Simulation summary

We ran r²SCAN+rVV10 on the ligand transfer F* + Ga(CH3)3 → CH3* + GaF(CH3)2, which hands CH3 to a top In atom (originally bonded to 6 F) on InF3 (01-12) (1.17 nm² cell) (remark: not checked against measurements) and found that its energy of the most strongly bound state found (relative to the separated reactants) is -1.95 eV and its reaction energy (from the most strongly bound state found to the separated products) is 2.23 eV.